{"compound": "rhombohedral Al₇PAs₆", "space_group": "R3m, No. 160", "system": "neutral Vac_As center (site 4 of 6), supercell size: 42 atoms, reference: pure elements", "method": "PBEsol", "formation energy [eV]": 3.87}